AgCd2GaS4 in I-42m, #121; DFT-PBEsol; elastic constant C13 58.24 GPa; elastic constant C33 79.05 GPa; elastic constant C44 26.99 GPa; Poisson's ratio (Hill average) 0.365; longitudinal speed of sound in a polycrystal 4.370 km/s; transverse speed of sound in a polycrystal 2.013 km/s
silver metaantimonate in C2/m, #12, neutral Ag on the Sb site, 30-atom supercell; DFT-r2SCAN; mean outward shift of the defect site's first shell of neighbours 0.049 Å; largest shift of a host atom 0.116 Å
K2NbSnO6 in Fm-3m, #225, neutral Sn vacancy defect, vs. pure elements, 40 atoms/cell; DFT-HSE06 (remark: doubtful: it includes the strain energy of another functional's geometry); formation energy 7.24 eV
4H-carborundum, W at the Si position (site 1 of 2), 1/16 substitution; HISS; calculated widest gap near the Fermi level 1.310 eV; calculated gap between filled and empty levels 1.305 eV; net spin moment of the cell 2 μB; largest spin moment on one atom 0.983 μB; vs observed: undoped SiC (4H, P63mc): band gap = 3.2 eV (300 K)
KSO4 in P-1; DFT-HSE06 (remark: doubtful: it relaxed to a cell whose proportions differ from the given one's by over 8%); calculated widest gap near the Fermi level 6.772 eV; calculated gap between filled and empty levels 6.772 eV
CaRhZn in Pnma, #62; DFT-r2SCAN; lattice constant a 7.127 Å; lattice constant b 4.382 Å; lattice constant c 7.317 Å; density 6.056 g/cm³; mean distance to the nearest neighbour 2.694 Å; shortest distance between two atoms 2.545 Å
ordered YAs0.2Sb0.8 in I4/mmm, #139, (100) slab, film thickness 8.6 Å; r2SCAN+SOC; work function 3.89 eV
Mg2MnI6, isolated sheet; DFT-r2SCAN; largest spin moment on one atom 4.645 μB
Mn2Ni3Si in P6_3/mmc, #194; PBEsol+DMFT; largest lasting moment of a d shell in the paramagnet 3.611 μB; largest instantaneous moment of a d shell 3.756 μB
LaNi2Si2 in P4/nmm, #129, (100) slab, film thickness 8.1 Å; r2SCAN+rVV10; work function 3.86 eV
BaIn2Ir4Sn4 in I-42m, #121; r2SCAN+D3(BJ) (remark: doubtful: the gap is so narrow that the bands may be inverted); hole mass (harmonic mean over directions) 0.470 m_e
Ga6AlAsSb6 in R3m, #160, neutral O in an interstitial position, vs. pure elements, 42 atoms/cell; DFT-PBEsol; formation energy -2.71 eV
La8Sb4AsS3 in C2/m; DFT-r2SCAN; bulk modulus 64 GPa
Ba3Al2GeSi, slab cut parallel to the (100) plane, ~11 Å thick, indexed on the ordered crystal's axes, outermost Al replaced by Zn; DFT-PBEsol; mean distance to the nearest neighbour 2.865 Å; height between the outermost atoms 9.297 Å; distance from a replaced site to the nearest atom of the rest of the film 2.376 Å
In2Al2NP3 in Pmm2, #25, neutral Al vacancy defect, vs. pure elements, 32 atoms/cell; DFT-PBEsol (remark: doubtful); formation energy 5.15 eV
Nb3MoCo8 in P3m1, #156; DFT (LDA); density of states within about 0.4 eV of the Fermi level 1.657 states/eV per atom; spin polarisation near the Fermi level -5.22 %; largest spin moment on one atom 0.612 μB